formula	case	method	remark	overall energy change of reaction from isolated reactants to isolated products [eV]
a-TiO$_{2}$ with an OH site density of 4.1 sites/nm²	reaction [C4H9O3P]H* + MoCl5 → [C4H9O3P]MoCl4* + HCl at a full inhibitor layer of butylphosphonic acid (bound by BuPO3H2 + OH* → PC4H10O3* + H2O; 3.4 per nm²), less one molecule per cell,, 1.46 nm² cell	r²SCAN+rVV10	not checked against measurements; one patch of a glass that a learned potential made; the reference layer relaxed to a lower form	-0.27